Sc₃BSn (space group Pm3̄m, cubic), on the lattice of Sc3BPb
functional: PET-MAD-S 1.6 (machine-learned potential)
remark: without LO-TO splitting
highest zone-center phonon frequency: 487 cm-1

VSnS₂Se₂ (space group P3m1, trigonal), -0.8% biaxial strain in the (0001) plane
functional: rev-vdW-DF2
density of states within about 0.2 eV of the Fermi level: 0.371 states/eV per atom
spin polarisation near the Fermi level: 75.71 %
largest spin moment on one atom: 1.162 μB
energy relative to the unstrained cell: 1.191 meV/atom
mean in-plane stress, positive in tension: -1.116 GPa

Y2ScInN4 (space group Cm), -2% biaxial strain in the (001) plane
functional: r2SCAN
remark: without LO-TO splitting
highest zone-center phonon frequency: 616 cm-1

Cd5HgS3Se3 (space group Cm)
functional: PBEsol
mean electron effective mass: 0.06 m_e